First-principles data

Task: estimate the r2SCAN+rVV10 result for K2CoF2Br2 [C2/m] (+1% biaxial strain in the (001) plane).
Answer: average volume per atom 22 Å^3/atom

Task: estimate the DFT-PBEsol result for TaB2 [I41/amd] (remark: without LO-TO splitting).
Answer: highest optical phonon frequency at Γ 808 1/cm